Computed values

We ran ωB97X-D3(BJ) on gaseous MoO2(OiPr) (name: isopropoxodioxomolybdenum) and found that its Hirshfeld charge on the Mo atom is 0.86 e, its Hirshfeld charge on each lone O on the central Mo is -0.38 e, its Hirshfeld charge on the isopropoxo ligand is -0.10 e, its Hirshfeld spin population on the Mo atom is 0.93, its Hirshfeld spin population on each lone O on the central Mo is 0.02 and its Hirshfeld spin population on the isopropoxo ligand is 0.01.
We ran ωB97X-D3(BJ) on gaseous MoCl2Br3⁻ (triplet, anion of: tribromodichloromolybdenum) and found that its Hirshfeld charge on the Mo atom is 0.46 e, its Hirshfeld charge on each Cl atom is -0.23 e, its least positive Hirshfeld charge on one Br atom is -0.38 e, its most positive Hirshfeld charge on one Br atom is -0.23 e, its Hirshfeld spin population on the Mo atom is 1.65 and its Hirshfeld spin population on each Cl atom is 0.05.
We ran ωB97X-D3(BJ) on gaseous MoHCl2 (name: dichlorohydridomolybdenum) and found that its Hirshfeld charge on the Mo atom is 0.54 e, its Hirshfeld charge on the H atom is -0.12 e, its Hirshfeld charge on each Cl atom is -0.21 e, its Hirshfeld spin population on the Mo atom is 2.77, its Hirshfeld spin population on the H atom is 0.01 and its Hirshfeld spin population on each Cl atom is 0.11.
When gaseous Mo(CF3)Cl5⁻ (doublet, anion of: pentachloro(trifluoromethyl)molybdenum) is calculated with ωB97X-D3(BJ), the Hirshfeld charge on the Mo atom is 0.56 e, the Hirshfeld charge on the trifluoromethyl ligand is -0.29 e, the least positive Hirshfeld charge on one Cl atom is -0.31 e, the most positive Hirshfeld charge on one Cl atom is -0.22 e, the Hirshfeld spin population on the Mo atom is 0.84 and the Hirshfeld spin population on the trifluoromethyl ligand is -0.03.
We ran ωB97X-D3(BJ) on gaseous MoOCl(OiPr)⁻ (doublet, anion of: chloro(isopropoxo)oxomolybdenum) and found that its Hirshfeld charge on the Mo atom is 0.28 e, its Hirshfeld charge on the lone O on the central Mo is -0.46 e, its Hirshfeld charge on the Cl atom is -0.41 e, its Hirshfeld charge on the isopropoxo ligand is -0.40 e, its Hirshfeld spin population on the Mo atom is 0.91 and its Hirshfeld spin population on the lone O on the central Mo is -0.03.
When gaseous Mo(CO)6⁻ (doublet, anion of: hexacarbonylmolybdenum) is calculated with ωB97X-D3(BJ), the Hirshfeld charge on the Mo atom is 0.16 e, the least positive Hirshfeld charge on one carbonyl ligand is -0.31 e, the most positive Hirshfeld charge on one carbonyl ligand is -0.16 e, the Hirshfeld spin population on the Mo atom is 0.10, the lowest Hirshfeld spin population on one carbonyl ligand is 0.01 and the highest Hirshfeld spin population on one carbonyl ligand is 0.54.
We ran ωB97X-D3(BJ) on gaseous MoMe⁺ (quintet, cation of: methylmolybdenum) and found that its Hirshfeld charge on the Mo atom is 1.03 e, its Hirshfeld charge on the methyl ligand is -0.03 e, its Hirshfeld spin population on the Mo atom is 3.95 and its Hirshfeld spin population on the methyl ligand is 0.05.
When gaseous Mo(NtBu)2(NH2) (name: amidobis(tert-butylimido)molybdenum) is calculated with ωB97X-D3(BJ), the Hirshfeld charge on the Mo atom is 0.64 e, the Hirshfeld charge on each tert-butylimido ligand is -0.24 e, the Hirshfeld charge on the amido ligand is -0.15 e, the Hirshfeld spin population on the Mo atom is 0.99, the Hirshfeld spin population on each tert-butylimido ligand is 0.00 and the Hirshfeld spin population on the amido ligand is 0.01.
When gaseous Mo(NH2)⁺ (quintet, cation of: amidomolybdenum) is calculated with ωB97X-D3(BJ), the Hirshfeld charge on the Mo atom is 0.90 e, the Hirshfeld charge on the amido ligand is 0.10 e, the Hirshfeld spin population on the Mo atom is 4.05 and the Hirshfeld spin population on the amido ligand is -0.05.
We ran ωB97X-D3(BJ) on gaseous Mo(NtBu)(OH)⁻ (triplet, anion of: (tert-butylimido)(hydroxo)molybdenum) and found that its Hirshfeld charge on the Mo atom is -0.08 e, its Hirshfeld charge on the tert-butylimido ligand is -0.56 e, its Hirshfeld charge on the hydroxo ligand is -0.36 e, its Hirshfeld spin population on the Mo atom is 2.09, its Hirshfeld spin population on the tert-butylimido ligand is -0.10 and its Hirshfeld spin population on the hydroxo ligand is 0.01.
When gaseous Mo(NtBu)(NMe2)2⁺ (doublet, cation of: (tert-butylimido)bis(dimethylamido)molybdenum) is calculated with ωB97X-D3(BJ), the Hirshfeld charge on the Mo atom is 0.78 e, the Hirshfeld charge on the tert-butylimido ligand is 0.02 e, the Hirshfeld charge on each dimethylamido ligand is 0.10 e, the Hirshfeld spin population on the Mo atom is 1.05, the Hirshfeld spin population on the tert-butylimido ligand is -0.02 and the Hirshfeld spin population on each dimethylamido ligand is -0.01.
When gaseous MoO2(NMe2)2⁺ (doublet, cation of: bis(dimethylamido)dioxomolybdenum) is calculated with ωB97X-D3(BJ), the Hirshfeld charge on the Mo atom is 0.95 e, the Hirshfeld charge on each O atom is -0.32 e, the least positive Hirshfeld charge on one dimethylamido ligand is 0.23 e, the most positive Hirshfeld charge on one dimethylamido ligand is 0.45 e, the Hirshfeld spin population on the Mo atom is -0.13 and the Hirshfeld spin population on each O atom is 0.00.
When gaseous Mo(OMe)⁺ (quintet, cation of: methoxomolybdenum) is calculated with ωB97X-D3(BJ), the Hirshfeld charge on the Mo atom is 0.95 e, the Hirshfeld charge on the methoxo ligand is 0.05 e, the Hirshfeld spin population on the Mo atom is 3.93 and the Hirshfeld spin population on the methoxo ligand is 0.07.
We ran ωB97X-D3(BJ) on gaseous Mo(cod)⁻ (doublet, anion of: (1,5-cyclooctadiene)molybdenum) (remark: a ground state's spin is unsure) and found that its Hirshfeld charge on the Mo atom is -0.03 e, its Hirshfeld charge on the 1,5-cyclooctadiene ligand is -0.97 e, its Hirshfeld spin population on the Mo atom is 0.96 and its Hirshfeld spin population on the 1,5-cyclooctadiene ligand is 0.04.
When gaseous Mo(NtBu)2Br⁻ (singlet, anion of: bromobis(tert-butylimido)molybdenum) is calculated with ωB97X-D3(BJ), the Hirshfeld charge on the Mo atom is 0.30 e, the Hirshfeld charge on each tert-butylimido ligand is -0.45 e and the Hirshfeld charge on the Br atom is -0.41 e.
When gaseous Mo(NtBu)2⁺ (doublet, cation of: bis(tert-butylimido)molybdenum) is calculated with ωB97X-D3(BJ), the Hirshfeld charge on the Mo atom is 0.92 e, the Hirshfeld charge on each tert-butylimido ligand is 0.04 e, the Hirshfeld spin population on the Mo atom is 1.11 and the Hirshfeld spin population on each tert-butylimido ligand is -0.06.
When gaseous MoO(OEt)⁺ (triplet, cation of: ethoxooxomolybdenum) is calculated with ωB97X-D3(BJ), the Hirshfeld charge on the Mo atom is 1.19 e, the Hirshfeld charge on the lone O on the central Mo is -0.23 e, the Hirshfeld charge on the ethoxo ligand is 0.05 e, the Hirshfeld spin population on the Mo atom is 1.91, the Hirshfeld spin population on the lone O on the central Mo is -0.03 and the Hirshfeld spin population on the ethoxo ligand is 0.11.
We ran ωB97X-D3(BJ) on gaseous MoF3Cl3 (name: trichlorotrifluoromolybdenum) and found that its Hirshfeld charge on the Mo atom is 0.92 e, its least positive Hirshfeld charge on one F atom is -0.20 e, its most positive Hirshfeld charge on one F atom is -0.19 e, its least positive Hirshfeld charge on one Cl atom is -0.12 e and its most positive Hirshfeld charge on one Cl atom is -0.11 e.
We ran ωB97X-D3(BJ) on gaseous MoCl(OH)⁻ (sextet, anion of: chloro(hydroxo)molybdenum) and found that its Hirshfeld charge on the Mo atom is -0.01 e, its Hirshfeld charge on the Cl atom is -0.54 e, its Hirshfeld charge on the hydroxo ligand is -0.45 e, its Hirshfeld spin population on the Mo atom is 4.70, its Hirshfeld spin population on the Cl atom is 0.15 and its Hirshfeld spin population on the hydroxo ligand is 0.14.
When gaseous MoI3 (name: molybdenum triiodide) is calculated with ωB97X-D3(BJ), the Hirshfeld charge on the Mo atom is 0.35 e, the Hirshfeld charge on each I atom is -0.12 e, the Hirshfeld spin population on the Mo atom is 2.74 and the Hirshfeld spin population on each I atom is 0.09.
When gaseous MoSF2 (name: difluorosulfidomolybdenum) is calculated with ωB97X-D3(BJ), the Hirshfeld charge on the Mo atom is 0.74 e, the Hirshfeld charge on the S atom is -0.20 e, the Hirshfeld charge on each F atom is -0.27 e, the Hirshfeld spin population on the Mo atom is 1.99, the Hirshfeld spin population on the S atom is -0.15 and the Hirshfeld spin population on each F atom is 0.08.
We ran ωB97X-D3(BJ) on gaseous Mo(C4H6)(CO)4 (name: (butadiene)tetracarbonylmolybdenum) and found that its Hirshfeld charge on the Mo atom is 0.26 e, its Hirshfeld charge on the butadiene ligand is -0.02 e, its least positive Hirshfeld charge on one carbonyl ligand is -0.08 e and its most positive Hirshfeld charge on one carbonyl ligand is -0.01 e.
We ran ωB97X-D3(BJ) on gaseous Mo(iPrCp)2H⁺ (singlet, rearranged, cation of: hydridobis(isopropylcyclopentadienyl)molybdenum) (remark: a ground state's spin is unsure) and found that its Hirshfeld charge on the Mo atom is 0.48 e.
When gaseous MoO2Cl2⁻ (doublet, anion of: dichlorodioxomolybdenum) is calculated with ωB97X-D3(BJ), the Hirshfeld charge on the Mo atom is 0.64 e, the Hirshfeld charge on each O atom is -0.46 e, the Hirshfeld charge on each Cl atom is -0.37 e, the Hirshfeld spin population on the Mo atom is 0.79, the Hirshfeld spin population on each O atom is 0.03 and the Hirshfeld spin population on each Cl atom is 0.07.